Within SG4, the SnZnAu₂Sr (100) surface (I4̄m2) (6.6 Å thick layer) is found to have a theoretical band gap of 0.00 eV. Within HISS+SOC, Ca₂CdAsBi (Cmc2₁) is found to have a theoretical band gap of 0.75 eV.